{"formula": "La2SrO4", "sg": "Fd-3m", "xc": "HSE06", "calculated width of the largest electronic gap close to EF [eV]": 5.158, "calculated HOMO-LUMO energy gap ΔEHL [eV]": 5.158}
{"formula": "ScMg15", "sg": "P-6m2", "case": "substitutional Zn on the Mg site (site 3 of 5), 1 out of 45", "xc": "r2SCAN", "substitution energy [eV]": -0.1}